Simulation summary

crystal, system, method, remark, surface stress along the 3.10 Å cell edge (tensile positive) [N/m], surface stress component perpendicular to the 3.10 Å axis (positive in tension) [N/m], magnitude of the surface stress f_xy (x along the 3.10 Å cell edge) [N/m]
free-standing (100) film of 7 cation layers cut from body-centred tetragonal (P42/mnm) AlN, "indexed on a 5.3 × 5.3 × 3.1 Å cell, bare", r²SCAN+rVV10, not checked against measurements, -2.66, -3.05, 0.00